DFT results

Compound & Symmetry & System & Theory & Remark & Result \\
\hline
InBP2 & P3m1 & neutral B-on-P antisite (3-fold site), 36-atom cell & DFT (LDA) & - & DOS within ~0.4 eV of E$_F$ 0.136 states/eV per atom \\
NiAsSe & P2$_1$3 & Te$_{\mathrm{Se}}$ center, 1 in 8 & DFT-r2SCAN & - & DOS within ~0.4 eV of E$_F$ 0.482 states/eV per atom \\
In$_3$NAs$_2$ & P3m1 & - & PBEsol+D3 & - & DOS within ~0.4 eV of E$_F$ 0.139 states/eV per atom \\
SnGe$_2$ & P3m1 & Ge$_{\mathrm{Sn}}^{×}$ center (site 2 of 2), 24-atom cell & DFT (LDA) & - & DOS within ~0.4 eV of E$_F$ 0.091 states/eV per atom \\
LiIn & Pm-3m & neutral Li-on-In antisite, 32-atom cell & DFT-r2SCAN & - & DOS within ~0.4 eV of E$_F$ 0.294 states/eV per atom \\
SnTiSe & P3m1 & - & WC & - & DOS within ~0.4 eV of E$_F$ 0.621 states/eV per atom \\
ZrTi2SnTe8 & P2/m & - & PBE+D3(BJ) & - & DOS within ~0.4 eV of E$_F$ 0.504 states/eV per atom; shear modulus (VRH average) 18.91 GPa; VRH-averaged elastic modulus E 48.22 GPa; ν (Hill average) 0.275 \\
Al$_5$TaTi$_2$ & P4/mmm & - & DFT-PBEsol & - & DOS within ~0.4 eV of E$_F$ 0.518 states/eV per atom \\
ReMo$_3$S$_8$ & Pmm2 & Se$_{\mathrm{S}}$ center (site 1 of 4), 1 in 16 & PBE+D3(BJ) & - & DOS within ~0.4 eV of E$_F$ 0.208 states/eV per atom \\
AlAg$_2$Li & Fm$\bar{3}$m & V$_{\mathrm{Ag}}^{×}$ center, 32-atom cell & DFT-r2SCAN & - & DOS within ~0.4 eV of E$_F$ 0.276 states/eV per atom \\
Ga$_4$In$_2$PSb$_5$ & Pm & - & r2SCAN+SOC & - & DOS within ~0.4 eV of E$_F$ 0.056 states/eV per atom \\
fcc ScH$_2$ & - & - & DFT (LDA) & - & DOS within ~0.4 eV of E$_F$ 0.234 states/eV per atom \\
ReMoS$_2$Te$_2$ & Imm2 & N$_{\mathrm{S}}$ center (next to 1 Mo and 2 Re), 12.5% N & DFT-PBE & doubtful: the average over energy may be far from the value at the Fermi level itself, and can even change the other way & DOS within ~0.4 eV of E$_F$ 0.456 states/eV per atom \\
Cd4S3Te & R-3m & In substituting for Cd (next to 6 S), 1 in 16 & DFT-PBEsol & - & DOS within ~0.4 eV of E$_F$ 0.132 states/eV per atom \\
alpha-Mg & - & - & DFT-PBEsol & - & DOS within ~0.4 eV of E$_F$ 0.401 states/eV per atom; direction-averaged Drude plasma frequency 7.713 eV; Drude plasma frequency for light polarized in the basal plane 7.572 eV; Drude plasma frequency for light polarized along c 7.989 eV; ρ$_{0λ}$ averaged over transport directions 9.511 10⁻¹⁶ Ω m²; in-plane ρλ product 9.717 10⁻¹⁶ Ω m² \\
FeS & - & Li substituting for Fe in a sheet, 25% Li & DFT (LDA) & - & DOS within ~0.4 eV of E$_F$ 0.716 states/eV per atom; near-E$_F$ spin polarization 1.24 %; total magnetic moment per cell 1.564 μ_B; maximum spin magnetic moment on a single atom 0.719 μ_B \\
C49 HfSi$_2$ & Cmcm & O$_{\mathrm{i}}^{×}$ center, 30-atom cell & DFT-PBEsol & - & DOS within ~0.4 eV of E$_F$ 0.252 states/eV per atom \\
Hf2Ru2AsP & P-6 & Ge substituting for As (next to 6 Hf and 3 Ru), 1 in 6 & DFT-PBE & - & DOS within ~0.4 eV of E$_F$ 0.474 states/eV per atom \\
Pd$_6$Ge$_2$Si & P3 & As$_{\mathrm{Ge}}$ center (9-fold site), 1 in 6 & DFT-r2SCAN & - & DOS within ~0.4 eV of E$_F$ 0.181 states/eV per atom \\
Ba2CuHgS4 & P4/mmm & As substituting for S (5-fold site), 1 in 16 & revPBE & doubtful & DOS within ~0.4 eV of E$_F$ 0.229 states/eV per atom \\
CaFeOS & P63mc & - & AM05 & not the ground state & DOS within ~0.4 eV of E$_F$ 0.620 states/eV per atom; near-E$_F$ spin polarization -78.60 %; maximum spin magnetic moment on a single atom 3.374 μ_B \\
PtTiS$_4$ & P$\bar{3}$m1 & In$_{\mathrm{Ti}}$ center, 1 in 4 & PBE+D3(BJ) & - & DOS within ~0.4 eV of E$_F$ 0.180 states/eV per atom \\
W4Ge3Si5 & Amm2 & - & DFT-PBE & - & DOS within ~0.4 eV of E$_F$ 0.172 states/eV per atom \\
SnGe & I$\bar{4}$m2 & under +1.5% of biaxial strain in the (001) plane & DFT-r2SCAN & - & DOS within ~0.4 eV of E$_F$ 0.041 states/eV per atom \\